With HSE06 + spin-orbit coupling, we obtain for Sb4Te3Se3 (Cm) an electrical conductivity per relaxation time σ/τ of the undoped material at 300 K of 0.19 ×10¹⁸ per Ω m s, an electrical conductivity per relaxation time σ/τ of the undoped material at 600 K of 0.67 ×10¹⁸ per Ω m s and an electrical conductivity per relaxation time σ/τ of the undoped material at 900 K of 1.7 ×10¹⁸ per Ω m s.
With HSE06 + spin-orbit coupling, we obtain for triclinic niobium trisulfide a σ/τ (undoped, best-conducting axis, 600 K) of 0.00063 ×10¹⁸ per Ω m s, a σ/τ (undoped, best-conducting axis, 900 K) of 0.038 ×10¹⁸ per Ω m s, an electrical conductivity divided by relaxation time (undoped, second-best conducting axis, 600 K) of 0.00043 ×10¹⁸ per Ω m s, an electrical conductivity divided by relaxation time (undoped, second-best conducting axis, 900 K) of 0.023 ×10¹⁸ per Ω m s, an undoped σ/τ along the least conducting axis at 600 K of 0.00015 ×10¹⁸ per Ω m s and an undoped σ/τ along the least conducting axis at 900 K of 0.0066 ×10¹⁸ per Ω m s.
With HSE06 + spin-orbit coupling, we obtain for AsTeS2 (#1) an electrical conductivity per relaxation time σ/τ of the undoped material at 900 K of 0.0017 ×10¹⁸ per Ω m s.
With r²SCAN + spin-orbit coupling, we obtain for magnesium germanium arsenide (MgGeAs2) (#122) an intrinsic electrical conductivity in the a direction divided by the relaxation time at 600 K of 2.7e-05 ×10¹⁸ per Ω m s, an intrinsic electrical conductivity in the a direction divided by the relaxation time at 900 K of 0.0028 ×10¹⁸ per Ω m s, an intrinsic c-axis conductivity per unit relaxation time (σ_c/τ) at T = 600 K of 3.1e-05 ×10¹⁸ per Ω m s and an intrinsic c-axis conductivity per unit relaxation time (σ_c/τ) at T = 900 K of 0.0031 ×10¹⁸ per Ω m s.
Calculations on the potassium zinc phosphide KZn4P3 (#166) with r²SCAN + spin-orbit coupling (remark: The undoped crystal's own electrons and holes change the coefficient by 10 μV/K or more up to 10¹⁸ per cm³ at 600 K and up to 10¹⁹ at 900 K, and the second set's often at heavier doping and lower temperature too. Those values, of which some even have their sign reversed, hang on the gap, and on giving electrons and holes the same relaxation time. r2SCAN usually makes a gap too narrow. HSE06 gives these bands a gap of 1.17 eV) yield an intrinsic electrical conductivity in the a direction divided by the relaxation time at 600 K of 0.021 ×10¹⁸ per Ω m s, an intrinsic electrical conductivity in the a direction divided by the relaxation time at 900 K of 0.38 ×10¹⁸ per Ω m s, an intrinsic c-axis conductivity per unit relaxation time (σ_c/τ) at T = 600 K of 0.0017 ×10¹⁸ per Ω m s and an intrinsic c-axis conductivity per unit relaxation time (σ_c/τ) at T = 900 K of 0.024 ×10¹⁸ per Ω m s.
Calculations on Ag2CdSnSe3S (#8) with r²SCAN + spin-orbit coupling (remark: The undoped crystal's own electrons and holes change the coefficient by 10 μV/K or more up to 10¹⁹ per cm³ at 600 K and up to 10²⁰ at 900 K, and the second set's often at heavier doping and lower temperature too. Those values, of which some even have their sign reversed, hang on the gap, and on giving electrons and holes the same relaxation time. r2SCAN usually makes a gap too narrow. HSE06 gives these bands a gap of 0.81 eV) yield a σ/τ (undoped, best-conducting axis, 300 K) of 0.011 ×10¹⁸ per Ω m s, a σ/τ (undoped, best-conducting axis, 600 K) of 0.33 ×10¹⁸ per Ω m s, a σ/τ (undoped, best-conducting axis, 900 K) of 1.3 ×10¹⁸ per Ω m s, an electrical conductivity divided by relaxation time (undoped, second-best conducting axis, 300 K) of 0.0080 ×10¹⁸ per Ω m s, an electrical conductivity divided by relaxation time (undoped, second-best conducting axis, 600 K) of 0.28 ×10¹⁸ per Ω m s and an electrical conductivity divided by relaxation time (undoped, second-best conducting axis, 900 K) of 1.1 ×10¹⁸ per Ω m s.
With r²SCAN + spin-orbit coupling, we obtain for the barium platinum sulfide BaPtS2 (#63) (remark: The undoped crystal's own electrons and holes change the coefficient by 10 μV/K or more up to 10¹⁹ per cm³ at 300 K, up to 10²⁰ at 600 K and up to 10²⁰ at 900 K, and the second set's often at heavier doping and lower temperature too. Those values, of which some even have their sign reversed, hang on the gap, and on giving electrons and holes the same relaxation time. r2SCAN usually makes a gap too narrow. HSE06 gives these bands a gap of 0.92 eV) an intrinsic c-axis conductivity per unit relaxation time (σ_c/τ) at T = 300 K of 0.15 ×10¹⁸ per Ω m s, an intrinsic c-axis conductivity per unit relaxation time (σ_c/τ) at T = 600 K of 3.4 ×10¹⁸ per Ω m s and an intrinsic c-axis conductivity per unit relaxation time (σ_c/τ) at T = 900 K of 13 ×10¹⁸ per Ω m s.
With r²SCAN + spin-orbit coupling, we obtain for Ba2SrCaSb2O (#71) (remark: The undoped crystal's own electrons and holes change the coefficient by 10 μV/K or more up to 10¹⁹ per cm³ at 900 K, and the second set's often at heavier doping and lower temperature too. Those values hang on the gap, and on giving electrons and holes the same relaxation time. r2SCAN usually makes a gap too narrow. HSE06 gives these bands a gap of 0.76 eV) an electrical conductivity per relaxation time σ/τ of the undoped material at 300 K of 2.5e-05 ×10¹⁸ per Ω m s, an electrical conductivity per relaxation time σ/τ of the undoped material at 600 K of 0.015 ×10¹⁸ per Ω m s and an electrical conductivity per relaxation time σ/τ of the undoped material at 900 K of 0.16 ×10¹⁸ per Ω m s.